Computed values

Crystal & Space group & System & Functional & Remark & Result \\
\hline
In$_{9}$AuNi$_{5}$ & P31m, no. 157 & - & DFT-PBEsol & - & electronic density of states near the Fermi level (within about 0.4 eV) 0.300 states/eV per atom; isotropic shear modulus μ (Hill approximation) 48.54 GPa; aggregate Young's modulus Y (VRH) 126.6 GPa; elastic stiffness constant C$_{11}$ 163.3 GPa; elastic stiffness constant C$_{12}$ 88.34 GPa; elastic stiffness constant C$_{13}$ 63.71 GPa \\
TaAl$_{2}$C$_{2}$ & Immm, no. 71 & - & WC & doubtful: it includes the strain energy of another functional's geometry & heat of formation 0.07 eV/atom \\
VS$_{2}$H & R3m, no. 160 & using the NbS$_{2}$H cell parameters & PBEsol+DMFT & - & calculated band-gap energy 0.31 eV \\
AgCu2Cl4 & P-42m & at 1 GPa & DFT-PBEsol & - & electronic density of states near the Fermi level (within about 0.2 eV) 1.007 states/eV per atom \\
Ba2VO3H & Immm & - & TM & - & maximum spin magnetic moment on a single atom 1.612 μB \\
CoKBr$_{3}$ & P6$_{3}$/mmc, no. 194 & opposite spins on successive (0001) layers & PBEsol+SOC & - & magnetic moment 0.00 Bohr magnetons per atom \\
C$_{8}$H$_{7}$ClO$_{2}$Ru & P-1, no. 2 & - & HSE06+D3 & - & calculated smallest valence-to-conduction band gap at the same k-point 4.107 eV \\
PtRhMo$_{2}$ & Cmmm, no. 65 & - & DFT-PBEsol & - & compression modulus 299 GPa \\